monoclinic CeCoC (P21/c, #14)
functional: r2SCAN
highest magnetic moment on any atom: 0.78 Bohr magnetons
magnetisation μ0M: 0.26 T
abs(P(EF)): 90 %
energy of the lowest non-ferromagnetic order relative to the ferromagnetic state: 4 meV per magnetic atom

monoclinic GaTi2SbO8 (P2/c, #13)
functional: r2SCANh
calculated E_gap: 4.1 eV

orthorhombic Rh2O3 (Pbca, #61), no spin
functional: r2SCAN+U
volume: 10 Å³ per atom

monoclinic Zn2BeO3 (C2/c, #15)
functional: r2SCAN
volume: 11 Å³ per atom

PtGaTaTe5 (P-3)
functional: r2SCAN+rVV10
density: 7.96 g/cm3
energy above the lowest-energy combination of other phases: 125 meV per atom
cohesive energy Ec: 4.05 eV/atom
D(EF): 0.31 per eV per atom

γ-MnSe
functional: r2SCAN+rVV10
density: 4.51 g/cm3
cohesive energy Ec: 3.98 eV/atom
observed: MnSe (Fm-3m): density 5.55 g/cm³ (288 K), cohesive energy 680 kJ/mol (heats of formation)

chalcopyrite MgSiN2, (101) surface
functional: r2SCAN
γ_surf: 2.7 J/m²

trigonal CuMgAlTe3 (P3m1, #156)
functional: r2SCAN+rVV10
calculated Eg (direct): 0.08 eV

monoclinic CoGa2O5 (C2/m, #12)
functional: r2SCAN+U
density: 5.79 g/cm3
energy above the lowest-energy combination of other phases: 49 meV per atom

tetragonal LiPt2Al (I4/mmm, #139), (213) surface
functional: r2SCAN
γ_surf: 1.6 J/m²

Ti4MnInGa2 (Pmmm)
functional: r2SCAN
K0: 104 GPa

cubic NaBaTiTaO6 (F-43m, #216), (211) surface
functional: r2SCAN
γ_surf: 1.1 J/m²

zinc-blende CuBr, (331) surface
functional: r2SCAN
remark: may be polar
γ_surf: 0.1 J/m²

monoclinic SnMoO5 (C2/c, #15)
functional: r2SCAN+rVV10
volume: 16 Å³ per atom

monoclinic Cr2SnO5 (C2/c, #15)
functional: r2SCAN+U+rVV10
magnetic moment: 0.0 μB per atom

trigonal CuPtCr3Te4 (P3m1, #156)
functional: r2SCAN
remark: the magnetic order is undecided
magnetic moment: 0.4 μB per atom

Si4O7 (R-3)
functional: r2SCAN+U
density: 2.19 g/cm3

V3Ge2 (P4/mbm), no spin
functional: r2SCAN
density: 7.09 g/cm3
cohesive energy Ec: 4.62 eV/atom
D(EF): 0.829 per eV per atom

monoclinic IrCuSi2 (P21, #4)
functional: r2SCAN
formation energy per atom: -0.2 eV/atom

trigonal NiBTe3 (P-3m1, #164)
functional: r2SCAN+rVV10
formation energy per atom: 0.0 eV/atom

tetragonal Al2RhO5 (P4/mmm, #123)
functional: r2SCAN
remark: the magnetic order is undecided
magnetic moment: 0.0 μB per atom

orthorhombic Mn3FeIr2 (Amm2, #38)
functional: r2SCAN
remark: the magnetic order is undecided
magnetic moment: 0.1 μB per atom

monoclinic La2FeRhTe6 (P21/c, #14)
functional: r2SCAN+rVV10
magnetic moment: 0.3 μB per atom

Ba4Mn2TaSbO11F (Cm)
functional: r2SCAN
magnetic moment: 0.0 μB per atom